{"compound": "Be₂ErSi₂", "space_group": "I4/mmm", "method": "r²SCAN", "volumetric mass density [g/cm^3]": 5.55, "energy relative to competing phases [meV atom⁻¹]": 134, "electronic density of states at the Fermi level N(EF) [per eV per atom]": 0.33}
{"compound": "NiGeTe", "space_group": "P21/c", "method": "r²SCAN", "volumetric mass density [g/cm^3]": 7.52, "E_coh per atom [eV per atom]": 3.77, "electronic density of states at the Fermi level N(EF) [per eV per atom]": 0.232}